1. SiH3N(CH3)2 on I-covered, Si-terminated TiSi2(111) (C54 phase, I coverage 5.9 nm⁻²), slab cell with a surface area of 1.36 nm²: RPBE//rev-vdW-DF2 (remark: the same calculation in rev-vdW-DF2 missed its lab check on clean surfaces; an adsorbed state may be short-lived; the layer has a lower arrangement that the search missed) E_ad (negative = bound) 0.43 eV
2. adsorbed SiHCl3 on Si-terminated Mo3Si(110) carrying 7.4 pre-adsorbed Br per nm², slab cell with a surface area of 1.35 nm²: rev-vdW-DF2 q_Bader(ads) -0.01 e, adsorbate-induced work function change 0.15 eV, top harmonic vibrational frequency of the adsorbed species 2246 cm⁻¹
3. α-Al2O3 (R-3c), Ge on Al's site next to Hf on Al's site, charge 0, atom: O with 2 Al at 1.78 to 1.79 Å and 1 Hf at 2.04 Å, 2.0 Å from the defect: r²SCAN ground-state Bader charge of O -1.53 e, Bader charge difference Δq of O (defective minus pristine crystal) 0.15 e
4. reaction Rh(cod)(Cp)* → Rh(cyclo[CH2CH2CHCHCH2CHCHCH])(Cp)* + H* on Rh(211) precovered with 7.9 O per nm², 1.78 nm² cell, cod: 1,5-cyclooctadiene: harmonic transition-state theory on RPBE//rev-vdW-DF2 (remark: the barrier may be too high, as the path starts above the reactants' lowest state; the layer rearranges into a higher form than its reference, and a lower one may exist; may be too fast, as any rise to the separated fragments isn't counted) log10(s_r) at 300 °C, with s_r the reactive sticking coefficient without blocking by the layer -36.7
5. TiB2 (titanium diboride) (P6/mmm), nitrogen interstitial migration, least favorable direction for diffusion, contained in the (001) plane: r2SCAN + harmonic transition-state theory (remark: not checked against measurements; one hop wasn't confirmed by a DFT saddle, so a barrier may be higher; most of the impurity would be trapped at vacancies, so a measured diffusivity would be lower; reaching this path from the most stable site may cost more) base-10 logarithm of the diffusivity D (m²/s) at 100 °C -12.7, base-10 logarithm of the diffusivity D (m²/s) at 400 °C -10.5, base-10 logarithm of the diffusivity D (m²/s) at 800 °C -9.5, apparent activation energy of the diffusion coefficient at 400 °C 0.36 eV, log10 D_0 (D_0 in m²/s, T = 400 °C) -7.8
6. gas-phase dissociative electron attachment e⁻ + SiF3(iPr-amd) → SiF3⁻ + iPr-amd, iPr-amd: N,N'-diisopropylacetamidinato: PBE0-D3(BJ)//ωB97X-D3(BJ) (remark: not checked against measurements) thermochemical threshold at 0 K 2.35 eV
7. clean Cu(111) surface, O atom (in CO; bonded to C) of the adsorbed product of the step Ni(CO)4 → Ni(CO)3* + CO*, adsorbed at a surface density of 1.14 × 10¹⁴ per cm²: PBEsol ΔSCF on r2SCAN+rVV10 geometries (remark: its lab check passed, but had no case like this; the product may have lower forms) binding energy of the O 1s photoemission line (zero at the Fermi level, calibrated using one measured line) 531.40 eV
8. hydroxylated wurtzite ZnO(0001), with 5.6 bridging OH per nm², reaction OH* + AcOH → OAc* + H2O (surface group's replacement), 1.08 nm² cell: rev-vdW-DF2//r2SCAN+rVV10 (remark: not checked against measurements; the polar slab has an unscreened field; the product isn't quite the equation's) E(separated products) − E(separated reactants) -0.83 eV, ΔE_rxn from the separated reactants to the adsorbed products, prior to desorption -1.91 eV, E_des (product) 1.08 eV